Q: What does r2SCAN with spin-orbit coupling give for Bi2 O7 Ti2 (P3_1)?
A: The overall proportion of CBM spin polarization along one axis from r2SCAN is 45 % and the valence-band-edge valley splitting calculated with r²SCAN is 14 meV.